First-principles data

formula; symmetry; system; functional; remark; result; lab value
GeSnO3; I4/m; under 0.5 GPa; DFT-PBEsol; -; average electron effective mass 1.08 m0; -
Ta3SbO10; Pm; [100] axis strained uniaxially by +0.8%; DFT-PBEsol; doubtful; orientationally averaged effective hole mass (harmonic average) 4.670 m0; -
GaIn3Se3S; P3m1; -; PBE+D3(BJ); -; atomic volume 27.3 A^3/atom; -
Sc2YN3; P-3m1; -; PET-MAD-S 1.6 (machine-learned potential); -; lowest optical phonon frequency at Γ (imaginary shown as negative) 148.4 cm^-1; -
Ti2SrCaO6; P4mm; +3% equibiaxial strain in (001); GLLB-SC; -; average electron effective mass 0.86 m0; -
ZnLaPO; P4/nmm; -1% equibiaxial strain in (100); HSE06@PBE; -; calculated electronic band gap 1.37 eV; unstrained ZnLaPO (P4/nmm): band gap = 1.5 eV (approximate)
CoZnO2; Cm; -; DFT-PBEsol; doubtful; density of states within about 0.4 eV of the Fermi energy 0.449 states/eV per atom; -
AlGa2P3; Imm2; strained +6.75% in shear between [001] and [100]; HSE06@PBE; -; calculated smallest valence-to-conduction band gap at the same k-point 2.422 eV; -
wurtzite BeO; P6_3mc; [0001] axis strained uniaxially by +1.6%; HSE06@PBE; -; calculated smallest valence-to-conduction band gap at the same k-point 9.362 eV; unstrained BeO (P63mc): band gap = 10.5 eV
cristobalite-type BAsO4; -; +1% equibiaxial strain in (110); HSE06@PBE; -; calculated smallest valence-to-conduction band gap at the same k-point 6.894 eV; -
KLaHf2O6; Fm-3m; -; DFT-r2SCAN; -; average electron effective mass 3.77 m0; -
Cd3Sn5O8; Cm; -; DFT (LDA); doubtful: it includes the strain energy of another functional's geometry; formation energy from the elements -1.28 eV/atom; -
ordered WSe0.5Te1.5; P-3m1; -; GLLB-SC; -; orientationally averaged effective hole mass (harmonic average) 0.644 m0; -
CdCl2; -; 2D sheet, strained +1.6% along both in-plane axes; SevenNet-0 (machine-learned potential); without LO-TO splitting; top zone-centre optical mode 191 cm^-1; -
NiPdFe; Imm2; -; DFT-r2SCAN; -; "density of states within about 0.2 eV of the Fermi energy 0.577 states/eV per atom; average Fermi velocity 4.465 10⁵ m/s; near-E_F spin polarization -56.11 %; maximum local spin moment 3.166 μB"; -
Ga8PAs6Sb; Pmm2; -1% equibiaxial strain in (001); PBEsol+D3(BJ); -; average electron effective mass 0.04 m0; -
BiAlSc2O6; R3; -; SevenNet-0 (machine-learned potential); -; bulk modulus B 152 GPa; -
wurtzite MgTe; P63mc; +1% biaxial strain in the (0001) plane, other dimensions held; DFT-PBE; -; "lowest optical phonon frequency at Γ (imaginary shown as negative) 40.93 cm^-1; direction-averaged optical dielectric constant 5.538; polarization-averaged long-wavelength refractive index 2.353; linear birefringence (e-ray index minus o-ray index) 0.023"; -
Na6AsPO8; P23; -; SevenNet-0 (machine-learned potential); -; formation energy from the elements -1.93 eV/atom; -
WTiO4; I-4m2; -; DFT-PBE; -; atomic volume 11.2 A^3/atom; -
MoW2Ta; C2/m; C2/m ordering, 44% unlike pairs; DFT-PBEsol; -; atomic volume 16.0 A^3/atom; -
A15 Cr3Si; -; -3.6% equibiaxial strain in (111); DFT-PBE; -; "density of states within about 0.2 eV of the Fermi energy 0.681 states/eV per atom; energy relative to the unstrained structure 51.18 meV atom⁻¹; mean in-plane stress (negative in compression) -20.09 GPa"; -
MnCo3; Pm-3m; -; DFT-r2SCAN; -; formation energy from the elements 0.00 eV/atom; -
MnRb2Se2; Ibam; strained +3.6% in shear between [010] and [100]; DFT-PBE; -; net magnetic moment μ 1.00 Bohr magnetons per atom; -